Computed values

With DFT-PBEsol, we obtain for C diffusion along the Σ11 (332)[1-10] symmetric tilt grain boundary in bcc Mo (remark: the same calculation in r2SCAN missed its lab check) an energy of the substitutional C above the most stable state of C there of 2.16 eV and an energy of the interstitial C above the most stable state of C there of 0.00 eV.
Calculations on diffusion of C along the (10-11)[1-210] symmetric tilt GB in hcp Ru with DFT-r2SCAN (remark: this method missed its lab check) yield an energy of the substitutional C above the most stable state of C there of 1.40 eV and an energy of the interstitial C above the most stable state of C there of 0.00 eV.